Computed values

tetragonal TaNbC₂(100) slab (P4/nmm), 4.7 Å thick film by HSE => theoretical bandgap 0.00 eV
monoclinic MgCd₃HgTe₅(010) slab (Cm), 9.2 Å thick film by r²SCAN => specific surface energy 0.26 J/m2
tetragonal InGa₂As₂Sb(100) slab (I4̄m2), 10.5 Å thick film by HSE => theoretical bandgap 1.06 eV
PtTeSe4 (C2/m), sheet, 1 layer by LDA (remark: doubtful: it includes the strain energy of another functional's geometry) => formation energy -0.03 eV per atom
tetragonal Ta₃W₄(101) slab (I4/mmm), 9.5 Å thick film by r²SCAN => nearest-neighbor distance averaged over all atoms 2.676 Å, vertical distance between the film's topmost and bottommost nuclei 8.668 Å, shortest interatomic distance 2.573 Å
trigonal ZrTiN₂ (P3̄m1), neutral Ti_Zr, 32 atoms per supercell by r²SCAN => density of states N(E) averaged over approximately E_F ± 0.4 eV 0.347 states/eV per atom
In2Al6As3Sb5 (R3m), Ge substituting for Sb (site 5 of 5), 1 in 15 by HSE (remark: doubtful: it includes the strain energy of another functional's geometry) => energy of substitution 1.18 eV
orthorhombic Ti₃ZnAl(010) slab (Cmcm), 10.3 Å thick film by HSE12 => WF 4.12 eV
Sc3Co2Pd (P4/mmm) by r²SCAN => formation energy -0.56 eV per atom
Mg3Cd3S2Se4 (Cm), neutral Se vacancy (site 4 of 4), 36-atom cell by HSE => theoretical width of the largest electronic gap close to E_F 2.373 eV, theoretical gap between the highest occupied and lowest unoccupied levels 2.373 eV
rhombohedral Cd₄SnS₄Se(112̄0) slab (R3m), 7.8 Å thick film by TASK => ionization energy 4.91 eV
monoclinic SrLa₂SnO₆ (P2₁/c), In_Sn, 1 in every 4 substituted by BLYP (remark: doubtful: it includes the strain energy of another functional's geometry) => energy of substitution 0.66 eV
monoclinic Zr₅C₄N (C2/m), Ge_C (site 2 of 2), 1 in every 12 substituted by HISS => density of states N(E) averaged over approximately E_F ± 0.4 eV 0.131 states/eV per atom
RhPdAs, (10-10) film, about 11 Å thick (on the ordered crystal's own axes) by SOGGA => density of states N(E) averaged over approximately E_F ± 0.2 eV 0.409 states/eV per atom
cubic Pt₇Ag (Fm3̄m), neutral V_Pt (next to 12 Pt), 32-atom simulation cell, Ag-rich chemical potentials by HSE (remark: doubtful: it includes the strain energy of another functional's geometry) => defect formation enthalpy ΔH_f 1.47 eV
zinc-blende GaP (F-43m), Ta substituting for Ga, 1 in 16 by r²SCAN => theoretical width of the largest electronic gap close to E_F 0.710 eV, theoretical gap between the highest occupied and lowest unoccupied levels 0.685 eV [expt.: undoped GaP (zincblende, F-43m): band gap 2.3 eV (300 K)]
β-Pu₂O₃, neutral Hᵢ, 30 atoms per supercell by PBEsol+U (remark: doubtful) => density of states N(E) averaged over approximately E_F ± 0.4 eV 0.435 states/eV per atom, spin polarization near the Fermi level 100 %
delafossite ScCuO2 (R-3m), (11-20) surface, 9.6 Å film by r²SCAN+D3(BJ)-ATM => ionization energy 4.26 eV
hexagonal Ti₄SnC₂Se(112̄0) slab (P6̄m2), 4.8 Å thick film by r²SCAN+rVV10 => density of states N(E) averaged over approximately E_F ± 0.2 eV 0.344 states/eV per atom
Pd2Si (P31m) by HSE => density of states N(E) averaged over approximately E_F ± 0.4 eV 0.163 states/eV per atom
NaMnSi2O6 (C2/c), Sn substituting for Mn, 1 in 4 by r²SCAN+rVV10 => total spin magnetic moment of the cell 13 μB, largest atomic spin magnetic moment 4.263 μB
orthorhombic WP by HSE12s+SOC => density of states N(E) averaged over approximately E_F ± 0.4 eV 0.325 states/eV per atom
ScSbO4 (P21/c), (001) surface, 5.3 Å film by HISS => theoretical bandgap 4.88 eV
monoclinic NiC₄N₂H₈O₄ (C2/m), ultrathin sheet, 1-layer slab by optPBE-vdW => largest atomic spin magnetic moment 1.553 μB